formula & theory & remark & 0 K thermochemical threshold energy [eV] \\
\hline
gas-phase dissociative electron attachment e⁻ + VCpF → VF + Cp⁻ & PBE0-D3(BJ)//ωB97X-D3(BJ) & not checked against measurements & 2.77 \\
gas-phase ion-pair formation e⁻ + Hf(OMe)4(SMe2) → Hf(OMe)3(SMe2)⁺ + OCH3⁻ + e⁻ & B2GP-PLYP-D3(BJ)//ωB97X-D3(BJ) & not checked against measurements & 7.74 \\
gas-phase dissociative ionization e⁻ + AlCl2(NHtBu) → AlCl2⁺ + NHtBu + 2 e⁻ & CCSD(T)//ωB97X-D3(BJ) & not checked against measurements & 12.18 \\
gas-phase dissociative ionization e⁻ + Zr(NMe2)3(O2CH) → Zr(NMe2)3⁺ + O2CH + 2 e⁻ & B2GP-PLYP-D3(BJ)//ωB97X-D3(BJ) & not checked against measurements & 11.00 \\